boron antimonide (BSb), nanosheet, bilayer, parallel stacking, Sb over Sb
functional: SCAN
calculated band gap: 0.00 eV